Calculated properties

[HSE06 hybrid DFT] KLi2Sb in R-3m: conduction-band effective mass = 0.23 mₑ
[r2SCAN meta-GGA] CoIr3Sb4S4 in R3: conduction-band effective mass = 0.50 mₑ
[DFT (PBEsol)] In3Al2P3As2 in R3m: conduction-band effective mass = 0.07 mₑ
[DFT-LDA] MgSnSeO6 in P312: conduction-band effective mass = 0.34 mₑ